Q: What does r²SCAN give for Nb2 Se4 Zn1 in #12?
A: The states at the Fermi level is 0.35 per eV per atom.

Q: What does r²SCAN + spin-orbit coupling give for C16H6Cl2N4 in P21/c?
A: The r2SCAN gap with the coupling is 1.61 eV.

Task: estimate the r²SCAN result for Al3 B4 O12 Tm1 in #155.
Answer: mean Bader charge (Tm) 2.29 e, mean Bader charge (Al) 2.61 e, mean Bader charge (B) 2.43 e and mean Bader charge (O) -1.65 e

Task: estimate the r²SCAN result for Mg1 Sc1 Zr1 in #129.
Answer: wavelength (dip in reflectance) 440 nm and reflectance (dip in reflectance) 55 %

Task: estimate the r²SCAN result for Pd9 V2 Zr1 in #166.
Answer: volume 15 Å³/atom

Task: estimate the r²SCAN result for Pd1 Ti2 Zr1 in #123.
Answer: unscreened plasma energy of free electrons 3.86 eV, least unscreened plasma energy over polarisations 3.08 eV, lowest plasmon 9.68 eV, plasmonic quality −ε1/ε2 at 633 nm 0.36, sunlight absorbed by an opaque piece 36 % and daylight through a 10 nm film 22 %

Task: estimate the r²SCAN result for Ag2 Al1 Sr1 in #166.
Answer: colour CIELAB (L*) 81, colour CIELAB (a*) 7, colour CIELAB (b*) 2 and colour CIELAB (C*) 7

Task: estimate the r²SCAN+U+rVV10 result for Cs3Cu2MnBr8 in P-3m1.
Answer: electrons per atom (filled shells, Br 4p) 5.6 and band centre from the Fermi level (filled shells, Br 4p) -2.53 eV

Task: estimate the r²SCAN result for Br1 Eu1 O2 Sb1 in #63.
Answer: nearest neighbours (Sb–O) 2.10 Å, nearest neighbours (Eu–O) 2.52 Å and nearest neighbours (Eu–Br) 3.20 Å

Q: What does r²SCAN give for Au1 In7 La2 in #99?
A: The interband ε2 (3 eV) is 15 and the interband ε2 (5 eV) is 4.7.

Task: estimate the r²SCAN+U result for PbFeCr2F8 in P-1.
Answer: volume 14 Å³/atom

Q: What does r²SCAN+U give for La1 Mo1 O4 in #125?
A: The field gradient Vzz (La) is 6.86 ×10²¹ V/m², the field gradient's asymmetry (La) is 0.01, the quadrupole coupling size (La) is 34.2 MHz, the highest NQR line (La) is 7.32 MHz, the field gradient Vzz (Mo) is 2.52 ×10²¹ V/m² and the field gradient's asymmetry (Mo) is 0.01.

Q: What does r²SCAN give for Al1 Cu2 S2 Se1 in #9 (remark: metallic, and in good metals electrons carry most of the heat)?
A: The bulk over shear modulus is 3.02, the longitudinal sound speed is 5.22 km/s, the transverse sound speed is 2.50 km/s, the mean sound speed is 2.81 km/s, the Debye temperature is 314 K and the minimum lattice thermal conductivity is 0.80 W/(m K).

Task: estimate the r²SCAN result for MoPd5Zn4 in P4/mmm.
Answer: field gradient Vzz (Mo) -1.23 ×10²¹ V/m², field gradient's asymmetry (Mo) 0.00, quadrupole coupling size (Mo) 0.657 MHz and highest NQR line (Mo) 0.197 MHz

Task: estimate the r²SCAN result for FeRhAs6 in C2/m.
Answer: states at the Fermi level 0.050 per eV per atom

Q: What does r²SCAN give for Al1 Sc6 Sn2 in #189?
A: The electrons per atom (filled shells, Sc 3d) is 1.8, the band centre from the Fermi level (filled shells, Sc 3d) is -1.29 eV, the electrons per atom (filled shells, Al 3p) is 2.9, the band centre from the Fermi level (filled shells, Al 3p) is -1.68 eV, the electrons per atom (filled shells, Sn 5s) is 1.4 and the band centre from the Fermi level (filled shells, Sn 5s) is -7.64 eV.

Q: What does r²SCAN give for Ga1 O1 P1 Se3 in #1?
A: The distance to the next valence band is 0.35 eV.

Q: What does r²SCAN shifted to the HSE06 gap give for Bi1 I5 K2 O15 in #39?
A: The refractive index at 589 nm (along a) is 2.02, the refractive index at 589 nm (along b) is 2.06 and the refractive index at 589 nm (along c) is 2.03.

Task: estimate the r²SCAN result for As2 Co1 Ni1 Zr4 in #6.
Answer: log moment slope with log volume 3.20 and hydrostatic bulk modulus 144 GPa

Task: estimate the r²SCAN result for Mg2Rh4AlSn in P4/mmm.
Answer: width of hyperbolic range 0.00 eV and mean interband ε2 from 800 to 2500 nm 22

Q: What does r²SCAN+rVV10 give for Nb2VTe2Se4 in P3m1?
A: The density is 6.12 g/cm³.

Q: What does r²SCAN give for B4 Rh5 Y2 in #69?
A: The mean Bader charge (Y) is 1.78 e, the mean Bader charge (Rh) is -0.60 e and the mean Bader charge (B) is -0.14 e.

Q: What does r²SCAN give for I1 Mo1 S1 in #216?
A: The field gradient Vzz (Mo) is 1.61 ×10²¹ V/m², the field gradient's asymmetry (Mo) is 0.00, the quadrupole coupling size (Mo) is 0.854 MHz, the highest NQR line (Mo) is 0.256 MHz, the field gradient Vzz (S) is -4.55 ×10²¹ V/m² and the field gradient's asymmetry (S) is 0.00.

Task: estimate the r²SCAN result for Ga1 In3 P4 in #215.
Answer: electrons per atom (filled shells, In 5s) 1.0, band centre from the valence band top (filled shells, In 5s) -5.97 eV, electrons per atom (filled shells, In 5p) 1.7, electrons per atom (filled shells, Ga 4s) 1.0, band centre from the valence band top (filled shells, Ga 4s) -7.12 eV and electrons per atom (filled shells, Ga 4p) 1.8